Task: estimate the PBEsol result for ordered AlAs0.5Sb0.5 (R-3m).
Answer: bulk modulus B0 77 GPa

Task: estimate the PET-OMAD-S (machine-learned potential) result for ZnY2ScN (P4/mmm).
Answer: bulk modulus B0 91 GPa

Task: estimate the MACE-MPA-0 (machine-learned potential) result for CuHg2ScTe4 (Cm).
Answer: bulk modulus B0 35 GPa

Task: estimate the PET-OMat-S (machine-learned potential) result for TaW2Mo5 (I4/mmm).
Answer: bulk modulus B0 256 GPa

Q: What does PBEsol give for LaTiPd2Zn (I-4m2)?
A: The bulk modulus B0 is 107 GPa.

Q: What does MACE-MPA-0 (machine-learned potential) give for BaSrScAsO6 (F-43m)?
A: The bulk modulus B0 is 150 GPa.

Q: What does PET-OMat-S (machine-learned potential) give for HfTiMoCu (P4mm)?
A: The bulk modulus B0 is 135 GPa.

Q: What does LDA give for Hg2Cd2Se3Te (P-4m2)?
A: The bulk modulus B0 is 55 GPa.

Q: What does PET-OMat-S (machine-learned potential) give for FeNi5Zn2C2 (I4/mmm)?
A: The bulk modulus B0 is 200 GPa.

Q: What does MACE-MPA-0 (machine-learned potential) give for BeHgGe2P4 (I-4)?
A: The bulk modulus B0 is 73 GPa.

Q: What does MACE-MPA-0+D3(BJ) (machine-learned potential) give for ordered Sc0.5In0.5N (P4/nmm)?
A: The bulk modulus B0 is 181 GPa.

Q: What does HSE06 give for Al2PtPd (P4/mmm)?
A: The bulk modulus B0 is 182 GPa.

Task: estimate the PET-OMat-S (machine-learned potential) result for NbIrIn (P-62m).
Answer: bulk modulus B0 181 GPa

Task: estimate the HSE06 result for CsCu2F3 (Immm).
Answer: bulk modulus B0 28 GPa

Q: What does MACE-MPA-0 (machine-learned potential) give for MgTi5Al2 (Cmmm)?
A: The bulk modulus B0 is 103 GPa.

Task: estimate the PBEsol result for AgCuNi2O4 (P-6m2).
Answer: bulk modulus B0 173 GPa

Task: estimate the PBEsol result for RbKCa2Sb2 (P4mm).
Answer: bulk modulus B0 20 GPa

Task: estimate the PET-OMat-S (machine-learned potential) result for Mn2PdGe (P4/mmm).
Answer: bulk modulus B0 99 GPa

Task: estimate the HSE06 result for Fe2CoNiPd4P4 (I-42m).
Answer: bulk modulus B0 204 GPa

Task: estimate the SevenNet-0 (machine-learned potential) result for MgGeN2 (I-42d).
Answer: bulk modulus B0 148 GPa

Task: estimate the SevenNet-0 (machine-learned potential) result for SrRhGe3 (I4mm).
Answer: bulk modulus B0 77 GPa

Q: What does rVV10 give for Hg4At3Br5 (Cm)?
A: The bulk modulus B0 is 14 GPa.

Task: estimate the MACE-MPA-0 (machine-learned potential) result for TaVCrRu (P4mm).
Answer: bulk modulus B0 252 GPa

Q: What does rVV10 give for Au2WS4 (I-42m)?
A: The bulk modulus B0 is 32 GPa.